First-principles data

r2SCAN+rVV10 gives rhombohedral Pb2(BF4)F3 (11-23) (R-3m) a surface energy of 0.08 J/m2.

r2SCAN+U predicts that the (001) surface of Mg2VO3 (Immm) (on: cation) has a CO adsorption energy at a metal or metalloid cation site of -1.27 eV, a H2O adsorption energy at a metal or metalloid cation site of -0.71 eV and a cation-site adsorption energy of CO relative to that of H2O of -0.56 eV.

r2SCAN+rVV10 gives orthorhombic AlNbMoO6 (Cmmm) an atomic volume of 10.5 Å^3/atom.

vdW-DF-cx predicts that orthorhombic ThCo2Si (Cmcm) has a net magnetic moment μ of 0.00 Bohr magnetons per atom.